{"compound": "ordered NiGe₀.₅Si₀.₅", "space_group": "Pmm2, orthorhombic", "system": "under uniaxial strain of +1.6% in the [001] direction", "method": "PBEsol", "remark": "doubtful", "strain energy per atom [meV/atom]": 2.464}
{"compound": "SnGe₂SeTe₂", "space_group": "P3m1, trigonal", "system": "strained +1.8% in shear between [0001] and [1-100]", "method": "PET-OMat-S (machine-learned potential)", "strain energy per atom [meV/atom]": 0.629, "shear stress [GPa]": 0.379}
{"compound": "ordered Sn₀.₅Si₀.₅O₂", "space_group": "Pc, monoclinic", "system": "biaxially strained by +4.5% in the (001) plane", "method": "PET-OMAD-S (machine-learned potential)", "strain energy per atom [meV/atom]": 6.367, "average in-plane stress (tensile positive) [GPa]": 1.371}
{"compound": "Mn₂LaNaO₆", "space_group": "P4/mmm, tetragonal", "system": "under uniaxial strain of +1.6% in the [110] direction", "method": "MACE-MPA-0 (machine-learned potential)", "remark": "not the ground state", "strain energy per atom [meV/atom]": 1.961, "uniaxial stress σ (positive in tension) [GPa]": 3.391}
{"compound": "ordered CdSnS₀.₅Se₁.₅", "space_group": "R3m, rhombohedral", "system": "biaxially strained by +2% in the (10-10) plane", "method": "PET-MAD-S 1.6 (machine-learned potential)", "strain energy per atom [meV/atom]": 5.390, "average in-plane stress (tensile positive) [GPa]": 1.560}
{"compound": "NbTiPb₂O₆", "space_group": "P4/mmm, tetragonal", "system": "-2.25% (001) biaxial strain, out-of-plane dimension fixed", "method": "MACE-MPA-0 (machine-learned potential)", "strain energy per atom [meV/atom]": 17.60, "average in-plane stress (tensile positive) [GPa]": -10.12}
{"compound": "bismuth antimonide", "space_group": "P2/m, monoclinic", "system": "strained +4.5% in shear between [001] and [010]", "method": "MACE-MPA-0 (machine-learned potential)", "strain energy per atom [meV/atom]": 1.538, "shear stress [GPa]": 0.316}
{"compound": "CSi₃", "space_group": "P3m1, trigonal", "system": "biaxially strained by +2.4% in the (0001) plane", "method": "PBE", "remark": "doubtful", "strain energy per atom [meV/atom]": 11.76}
{"compound": "ordered Ge₀.₆₂₅Si₀.₃₇₅", "space_group": "Pmm2, orthorhombic", "system": "under uniaxial strain of -1.5% in the [100] direction", "method": "Tersoff (force field)", "strain energy per atom [meV/atom]": 2.196, "uniaxial stress σ (positive in tension) [GPa]": -2.164}
{"compound": "YSc2GaN4", "space_group": "C2/m", "system": "-2.4% uniaxial strain along [001]", "method": "MACE-MPA-0 (machine-learned potential)", "strain energy per atom [meV/atom]": 6.261, "uniaxial stress σ (positive in tension) [GPa]": -7.119}
{"compound": "Ba3Ti2SnO9", "space_group": "Cmm2", "system": "-1.2% uniaxial strain along [010]", "method": "rigid-ion Morse (force field)", "remark": "doubtful", "strain energy per atom [meV/atom]": 1.469, "uniaxial stress σ (positive in tension) [GPa]": -3.013}
{"compound": "lonsdaleite silicon", "system": "under uniaxial strain of +0.5% in the [1-100] direction", "method": "PET-OMat-S (machine-learned potential)", "strain energy per atom [meV/atom]": 0.285, "uniaxial stress σ (positive in tension) [GPa]": 0.864}
{"compound": "D023 hafnium trialuminide", "system": "biaxially strained by +3% in the (110) plane", "method": "PET-OMat-S (machine-learned potential)", "strain energy per atom [meV/atom]": 20.69, "average in-plane stress (tensile positive) [GPa]": 6.233}
{"compound": "Ni₂PtFe", "space_group": "Pmma, orthorhombic", "system": "under uniaxial strain of +2.4% in the [100] direction", "method": "EAM (force field)", "strain energy per atom [meV/atom]": 2.353, "uniaxial stress σ (positive in tension) [GPa]": 2.398}
{"compound": "ordered K₂LiAs₀.₅P₀.₅", "space_group": "Amm2, orthorhombic", "system": "biaxially strained by +3% in the (001) plane", "method": "optB88-vdW", "strain energy per atom [meV/atom]": 5.853, "average in-plane stress (tensile positive) [GPa]": 0.995}
{"compound": "AlGaO₃", "space_group": "R32, rhombohedral", "system": "-3.6% (10-10) biaxial strain, out-of-plane dimension fixed", "method": "r2SCAN", "strain energy per atom [meV/atom]": 45.97, "average in-plane stress (tensile positive) [GPa]": -24.36}